DFT results

Crystal	Symmetry	Functional	Heat of formation [eV per atom]
Cu2NiLa	Pmma, No. 51	r2SCAN+rVV10	-0.18
BaNaAsO4	P3m1, No. 156	HSE06 hybrid DFT	-2.12